Simulation summary

At the DFT-r2SCAN level, Sc2Fe3Ir (R-3m) shows a N(E) within ~0.2 eV of EF of 0.385 states/eV per atom, a spin polarisation in the vicinity of the Fermi level of -19.56 % and a maximum local spin moment of 2.752 μ_B.
At the PBEsol+SOC level, CoAu2AgIn (P3m1) shows a net magnetization of 0.29 μB per atom.
At the DFT-PBEsol level, Li3Ti3Ir3SnSi2 (Imm2) (remark: doubtful) shows a static εr of 30.8.
According to DFT-r2SCAN, Y2Sc2Se3S (Pm) (remark: without LO-TO splitting) has a highest phonon wavenumber at q = 0 (without LO–TO splitting) of 324 1/cm.
At the mBEEF level, Cs2N3Br (P4/mbm) (remark: doubtful) shows a harmonic mean of the directional hole effective masses of 3.684 m0.
At the DFT-PBEsol level, Na3VS2Se2 (Cmm2) shows an elastic Debye temperature θD of 133.0 K.
According to DFT-PBEsol, CaIn2Ge2 (P-3m1) has a minimum optical phonon frequency ω_min at the Γ point (imaginary modes negative) of 57.90 1/cm, a phonon-limited basal-plane resistivity at 300 K of 32.64 uOhm cm, a ρc (phonon-limited, 300 K) of 71.94 uOhm cm, a λ of 0.231 and an electron mean free path at 300 K of 14.44 nm.
At the DFT-PBEsol level, Sc6Se3TeO2 (C2/m) shows a cell volume per atom of 17.4 Å³ per atom.